Simulation summary

2H-WS2 (P63/mmc), (0001) surface | r²SCAN+rVV10 | surface energy 0.1 J/m2
fluorite-type PbO2, (311) surface | r²SCAN+rVV10 | surface energy 1.2 J/m2
L-SbOF (Pnma) | DFT-r2SCAN | density 5.13 g/cm³ | energy above competing phases -8 meV/atom | cohesive energy 4.00 eV/atom
GaAs:Zn (N_Zn = 10^20.7 cm⁻³, T_growth = 900 °C, anion share = 0.6) | VASP (PBEsol) (remark: in holes, at the solubility limit) | log10 of the doping limit per cm³ 20.80
sulvanite Cu3NbTe4 (P-43m) | r²SCAN+rVV10 | magnetic moment 0.0 μB/atom
Ga2NiSm (Cmmm) | DFT-r2SCAN (remark: 4f moments left out) | magnetic moment 0.0 μB/atom
TaBaSe3 (P63/mmc), (10-10) surface | DFT-PBE | work function 3.2 eV
ZnO, doped with 10^15.3 cm⁻³ Li, grown at 1000 °C with anion share 0.85 and 10^0 bar of hydrogen, annealed at 950 °C | HSE (33% exact exchange) defect energies in mass-action equations (remark: hydrogen from H2 or its compound with the anion, whichever gives it the lower chemical potential) | Fermi level at 300 K 0.472 eV | log10 of the solubility per cm³ 20.06 | supersaturation -1.11 eV
Ni4ThLa (Cmmm) | DFT-r2SCAN | volume 18 Å³/atom
GaSe:Cd (N_Cd = 10^17 cm⁻³, T_growth = 750 °C, anion share = 1) | VASP (PBEsol) | log10 of the holes per cm³ 16.91 | log10 of the compensating charge per cm³ 15.99 | log10 of the solubility per cm³ 17.95 | supersaturation -0.204 eV
SnCaSr3O6 (R-3c) | DFT-r2SCAN | volume 15 Å³/atom
Cu2O grown in a hydrogen ambient (10^0 bar, 1100 °C, anion share 1) with Li at a doping level of 10^17.41 cm⁻³ and given a post-growth anneal at 490 °C | VASP (PBEsol with hybrid band edges) (remark: hydrogen from H2 or its compound with the anion, whichever gives it the lower chemical potential) | acceptor level 0.145 eV